DFT results

Q: What does r²SCAN+SOC give for the (001) orthorhombic tantalum niobium germanide Ta$_2$NbGe$_6$ surface in No. 21 (6.8-Å-thick slab) (remark: doubtful: it includes the strain energy of another functional's geometry)?
A: The surface energy γ is 1.96 J/m2.

Task: estimate the r2SCAN result for the (010) orthorhombic WMoGeSi$_3$ surface in No. 38 (9.1-Å-thick slab).
Answer: surface energy γ 2.19 J/m2

Q: What does r2SCAN give for the (11-20) surface of GaAl3PAs3 in R3m (10.0 Å film) (remark: doubtful: it includes the strain energy of another functional's geometry)?
A: The surface energy γ is 0.85 J/m2.

Q: What does EAM (force field) give for the (100) tetragonal Au surface in No. 139 (5.1-Å-thick slab)?
A: The surface energy γ is 1.43 J/m2.
In the lab, Au (Fm-3m) shows a mean surface energy of 1.37 J/m² (in ultra high vacuum or helium).

Q: What does r2SCAN give for the (100) monoclinic yttrium aluminum nitride YAl$_4$N$_5$ surface in No. 12 (8.7-Å-thick slab)?
A: The surface energy γ is 2.60 J/m2.

Q: What does PBE give for the (010) orthorhombic SnGeN$_2$ surface in No. 46 (7.8-Å-thick slab)?
A: The surface energy γ is 0.96 J/m2.

Q: What does MACE-MPA-0 (machine-learned potential) give for the (100) surface of NbReGe4 in C2/m (12.4 Å film)?
A: The surface energy γ is 0.87 J/m2.

Q: What does PBEsol give for the (11-20) surface of Ge3SSeTe in P3m1 (4.0 Å film)?
A: The surface energy γ is 0.25 J/m2.

Q: What does PET-OMAD-S+D3(BJ) (machine-learned potential) give for the (100) orthorhombic gallium aluminum phosphide GaAl$_2$P$_3$ surface in No. 44 (5.8-Å-thick slab)?
A: The surface energy γ is 1.30 J/m2.

Q: What does EAM (force field) give for the (10$\bar{1}$0) rhombohedral Ni-Au compound NiAu surface in No. 166 (5.7-Å-thick slab)?
A: The surface energy γ is 1.33 J/m2.

Task: estimate the PBE+D3 result for the (11$\bar{2}$0) rhombohedral indium gallium magnesium oxide InGaMgO$_4$ surface in No. 160 (5.0-Å-thick slab) (remark: doubtful: it includes the strain energy of another functional's geometry).
Answer: surface energy γ 1.41 J/m2

Q: What does PBEsol give for the (001) surface of ZrTi4N5 in I4/m (4.3 Å film)?
A: The surface energy γ is 1.51 J/m2.

Q: What does PBE give for the (010) monoclinic NbWCN surface in No. 8 (8.7-Å-thick slab) (remark: doubtful: it includes the strain energy of another functional's geometry)?
A: The surface energy γ is 3.28 J/m2.

Q: What does PBEsol give for the (11$\bar{2}$0) trigonal lanthanum lutetium oxide LaLuO$_3$ surface in No. 156 (3.8-Å-thick slab) (remark: doubtful: it includes the strain energy of another functional's geometry)?
A: The surface energy γ is 1.01 J/m2.

Task: estimate the PBE result for the (100) surface of Sc5AlN6 in C2/m (6.7 Å film).
Answer: surface energy γ 1.06 J/m2

Task: estimate the PET-OMAD-S (machine-learned potential) result for the (11$\bar{2}$0) rhombohedral gallium aluminum oxide GaAlO$_3$ surface in No. 148 (4.9-Å-thick slab).
Answer: surface energy γ 1.69 J/m2